DFT results

## Ca2MgSe2F2 (01-18) [R-3m]
DFT-r2SCAN results
E_surf: 0.49 J/m²

## Ca2Y2O5 (10-11) [P63mc]
r²SCAN+rVV10 results
remark: perhaps lowered by a distortion
E_surf: 1.66 J/m²

## RbLa2InGeTe2 [P63/mmc], (10-16) surface
r²SCAN+rVV10 results
E_surf: 0.54 J/m²

## LaRhPdSi2 (1 0 3) [I-4m2]
DFT-r2SCAN results
E_surf: 1.16 J/m²